Computed values

With r²SCAN+D3(BJ)-ATM, we obtain for BaCu<sub>2</sub>Al (C2/m, #12) a volume of 22.6 Å³/atom.

With HSE12s, we obtain for ScIr2Ga4 (R-3m) a volume of 16.0 Å³/atom.